DFT results

We ran optB88-vdW on a two-dimensional (2D) nanosheet of Ir1 S4 Sn1 (P2/m, No. 10) (2 layers) and found that its ionization energy is 5.88 eV.

When the Cd1 S2 Sn1(11-20) surface (P6_3mc, No. 186) (4.0 Å film) is calculated with HSE06, the ionization energy is 5.66 eV.